DFT results

Compound & Case & Functional & Result \\
\hline
diamond (carbon) & fluorine at a substitutional site, charge -2, C1 symmetry, atom: the defect's F, with 1 C as neighbours & RPBE at r²SCAN's lattice & single-atom (Einstein) wavenumber (stiffest axis, with all other atoms held) 847 cm-1 \\
w-aluminum nitride & gallium-boron pair (Ga_Al–B_Al), charge +1, C1 symmetry, atom: the defect's B, with 3 N as neighbours & r2SCAN & single-atom (Einstein) wavenumber (stiffest axis, with all other atoms held) 822 cm-1; single-atom (Einstein) wavenumber (middle axis, with all other atoms held) 810 cm-1; single-atom (Einstein) wavenumber (softest axis, with all other atoms held) 644 cm-1 \\